1. C14H4Br10 (P-1), at 1 GPa: r2SCAN+D3(BJ) average electron effective mass 0.65 m_0
2. C<sub>10</sub>H<sub>8</sub>As<sub>3</sub>O<sub>6</sub>Ta (C2): rVV10 average electron effective mass 1.30 m_0